DFT results

At the HISS level, B_{i} in monoclinic hafnia (P2_1/c) (total spin moment of 1 μB in the 0 charge state and 0 μB in the -1 charge state) (remark: one charge is never the lowest (negative U)) shows a mass-weighted displacement ΔQ between charge states 0 and -1 of 6.11 amu^½ Å and a peak atomic displacement for the 0/-1 charge-state pair of 0.72 angstrom.